Simulation summary

DFT-LDA run on VTaNbC3 [P4mm] finished: V/N = 10 Å³ per atom
GGA-PBEsol run on rhombohedral ordered Mg0.4Zn0.6 [R-3m] finished: near-Fermi-level density of states (DOS, window half-width ≈ 0.2 eV) = 0.369 states/eV per atom
GGA-PBEsol run on monoclinic CaZn2PBr3 [Pm] finished: formation energy from the elements = -1.0 eV/atom
GGA-PBEsol run on TaSnSe2 [P-6m2], -2.25% uniaxial strain along [1-100] finished: lowest zone-center optical phonon frequency (negative if imaginary) = 28.99 1/cm